DFT results

| Compound | System | Functional | Remark | Transition level above valence band of Ge (+2/0) [eV] |
|---|---|---|---|---|
| normal Ge-Ge bond in the near-interface region of GeO$_2$ on (001)-oriented Ge (model 2) | 0.3 Å into the Ge from interface 1, at a site bonded to 3 Ge + 1 O | HISS | one site in one model; one charge is only metastable; the same calculation in HSE06 missed its lab check | -0.90 |